DFT results

According to PBEsol, Ta2BS2 (R-3m) has a heat of formation of -0.99 eV per atom.

According to r2SCAN, Cs3Ta2As4O12Cl (P-3) has a heat of formation of -2.05 eV per atom.

At the r2SCAN+rVV10 level, HgAu2O(CO3) (P1) shows a heat of formation of -0.55 eV per atom.

According to r2SCAN+rVV10, ordered RbNa0.25Li0.75O (Cm) has a heat of formation of -1.46 eV per atom.